| compound | symmetry | theory | result |
|---|---|---|---|
| Ta2Pd3Te5 (tantalum palladium telluride) | Pnma | r²SCAN+rVV10 | crystallographic density Dx 8.88 g/cm3; energy above the lowest-energy combination of other phases -13 meV/atom; atomization energy per atom 4.70 eV per atom; total DOS at the Fermi energy 0.13 per eV per atom |
| NaTi2Cl6 (sodium titanium chloride) | C2/m | r²SCAN+U | shear modulus 13 GPa; Young's modulus 34 GPa |